Formula & System & Functional & Remark & Core-level Zn 2p binding-energy shift (relative to its element's mean in the defect-free film) [eV] \\
\hline
amorphous gallium-zinc oxide (1:2 Ga:Zn) & Zn atom (with a share of the trapped electrons; neighbours O at 1.90, 1.97 and 2.20 Å; nearest metal Zn at 2.37 Å; 2.38 Å from the defect) at interstitial H (charge -1; as a hydroxyl; nearest metals Zn at 2.4 Å, Zn at 2.4 Å, Ga at 2.5 Å, Zn at 2.9 Å and Zn at 3.1 Å) & LAK ΔSCF on r2SCAN geometries & not checked against measurements; a learned potential made the glass; metals trap two of the electrons, and in HSE06 such forms are almost never as stable as charge +1; includes a lasting rearrangement of the glass; without the cell's charged background, about 0.2 eV higher per unit of positive charge & -0.16 \\
amorphous indium-zinc oxide (2:1 In:Zn) & Zn atom (with a share of the trapped electrons; neighbours O at 1.96, 1.99 and 2.08 Å; nearest metal In at 2.82 Å; 4.08 Å from the defect) at interstitial H (charge -1; as a hydroxyl; nearest metals Zn at 2.5 Å, In at 2.5 Å, Zn at 2.5 Å, In at 2.9 Å and Zn at 3.1 Å) & HSE06 ΔSCF on r2SCAN geometries & not checked against measurements; a learned potential made the glass; it may ionize in a larger cell; metals trap two of the electrons, and in HSE06 such forms are almost never as stable as charge +1; without the cell's charged background, about 0.2 eV higher per unit of positive charge & -0.15 \\